HfNbWAl₉ (space group Fmm2)
functional: PBEsol
E_f: -0.32 eV per atom

ordered Ru₂CS₀.₅Se₀.₅ (space group P6̄m2)
functional: vdW-DF2
E_f: 0.33 eV per atom

Cs₂KNb₃O₉ (space group P3m1)
functional: PBEsol
E_f: -2.51 eV per atom

Ca3MgRh4N4 (space group I4/mmm)
functional: HSE06
E_f: -0.50 eV per atom

ZrInSn (space group Cmcm)
functional: HSE06
E_f: -0.43 eV per atom

In3BP2As2 (space group Amm2)
functional: HSE06
E_f: -0.03 eV per atom

SrAgIn₂Sn (space group I4mm)
functional: r2SCAN+rVV10
remark: doubtful: it includes the strain energy of another functional's geometry
E_f: -0.44 eV per atom

CsNaIn2O2 (space group Cm)
functional: HSE06
E_f: -1.00 eV per atom

Sr2Ir (space group Fm-3m)
functional: LDA
E_f: -0.10 eV per atom

ordered PtS₀.₂₅Se₁.₇₅ (space group P3m1)
functional: r2SCAN
remark: doubtful: it includes the strain energy of another functional's geometry
E_f: -0.44 eV per atom

BaAuCuZn (space group R3m)
functional: AM05
E_f: -0.25 eV per atom

Au₃GeS₄ (space group I4̄2m)
functional: r2SCAN+SOC
E_f: -0.04 eV per atom

PoTe₃Se₈ (space group C2)
functional: HSE06+D3(BJ)
E_f: -0.02 eV per atom

ScBiS₃ (space group R3c)
functional: PBEsol
E_f: -1.16 eV per atom

Mg2Al2Se3Te2 (space group P-3m1)
functional: PBEsol+D3(BJ)
E_f: -0.86 eV per atom

Zr4TiGa (space group P4/mmm)
functional: optB88-vdW
E_f: -0.14 eV per atom

Cs3RbPd2TeSe3 (space group P1)
functional: LDA
remark: doubtful: it includes the strain energy of another functional's geometry
E_f: -0.88 eV per atom

Ag3Rh (space group P63/mmc)
functional: AM05
remark: doubtful: it includes the strain energy of another functional's geometry
E_f: 0.25 eV per atom

Mn2RhIn (space group F-43m)
functional: r2SCAN
remark: not the ground state
E_f: -0.31 eV per atom

Li2PbGeSe4 (space group I-42m)
functional: MS0
E_f: -0.77 eV per atom

ScZn₂ (space group Cmmm)
functional: r2SCAN+D3(BJ)-ATM
E_f: -0.42 eV per atom

KAcSeTe (space group R3m)
functional: PBEsol
E_f: -1.61 eV per atom

NaAuBaSe₂ (space group P2/c)
functional: PBEsol
E_f: -1.17 eV per atom

SrPd2SiSb (space group I4mm)
functional: MS1
E_f: -0.75 eV per atom

VMoP₂ (space group Imm2)
functional: TM
E_f: -0.81 eV per atom

Al3InNP2As (space group Pm)
functional: TPSS
remark: doubtful: it includes the strain energy of another functional's geometry
E_f: -0.46 eV per atom

YLu₃S₈ (space group P1)
functional: MACE-MPA-0 (machine-learned potential)
E_f: -1.69 eV per atom

IrCo₂Si₃ (space group P4/mmm)
functional: LDA
E_f: -0.48 eV per atom

KSc2NbO6 (space group R3)
functional: r2SCAN+D3(BJ)
remark: doubtful: it includes the strain energy of another functional's geometry
E_f: -3.26 eV per atom

K₂BiIO₆ (space group Fm3̄m)
functional: RPA@r2SCAN
E_f: -1.19 eV per atom

MgYAu₂ (space group Fm3̄m)
functional: LAK
remark: doubtful: it includes the strain energy of another functional's geometry
E_f: -0.74 eV per atom

Ag₂CuAl₃ (space group Pm)
functional: PET-OMat-S (machine-learned potential)
E_f: -0.06 eV per atom